Simulation summary

At the HSE06 level, a Sc–Hf defect pair (Sc$_\text{Al}$–Hf$_\text{Al}$) in 2H-AlN (charge 0, spin 1/2, about C1 symmetry, nucleus: Al with 4 N at 1.88 to 1.89 Å, 5.32 Å from the atom with the most spin) (remark: the isotropic part lacks core polarization) shows a principal ²⁷Al hyperfine value (smallest in size) of 17.2 MHz, a principal ²⁷Al hyperfine value (middle in size) of 17.2 MHz and a principal ²⁷Al hyperfine value (largest in size) of 19.8 MHz.